| Crystal | Space group | Method | Remark | Result |
|---|---|---|---|---|
| YPt3Ga4 | P4/mmm, no. 123 | LDA | - | average DOS within approximately ±0.2 eV of the Fermi level 0.466 states/eV per atom |
| V2Cu3Zn | P4/mmm, no. 123 | r²SCAN | - | heat of formation 0.05 eV per atom |
| Sr3AlPO3 | P63/mmc, no. 194 | PBEsol | doubtful | ε(0) 59.7 |
| TaNi | P4/nmm, no. 129 | PET-OMat-S (machine-learned potential) | - | C44 97.30 GPa; Poisson's ratio (Voigt–Reuss–Hill average) 0.345; longitudinal sound velocity vl (polycrystalline) 4.663 km/s; shear sound speed (polycrystalline) 2.269 km/s; Debye temperature ΘD from the average sound velocity 311.0 K |